Computed values

1. chlorine-modified monoclinic ZrO2(-111) (formerly bare, O substituted by 2 Cl, 3.0 per nm²), recoil ejection of Zr from the surface, Zr launched straight out along the surface normal, 4×Zr-O + 2×Zr-Cl bonds, 2.35 Å under the highest atom, A = 1.33 nm², T = 0 K: r²SCAN molecular dynamics (remark: not checked against measurements; may be off, as the trajectory didn't conserve energy well; the free atom's calculated spin isn't the real one's) outward kinetic energy left to the ZrCl2O once it has escaped (estimated after a recoil of 20.5 eV) 0.42 eV